Calculated properties

Hf5Rh4Cu in P4/mmm was studied in r2SCAN, where its a-axis lattice constant equals 3.284 Å and its c-axis lattice parameter equals 15.86 Å.

Within mBEEF, FeGaRhZr in #216 is found to have a density of states N(E) averaged over approximately EF ± 0.4 eV of 0.170 states/eV per atom.

Within r2SCAN, the (100) surface of Ir2NiO6 in P42/mnm (4.4 Å film) is found to have a work function φ of 6.29 eV.

Within PBEsol, MnSe4SiTl2 in #121 (remark: not the ground state) is found to have a total magnetic moment per atom of 0.62 μ_B/atom.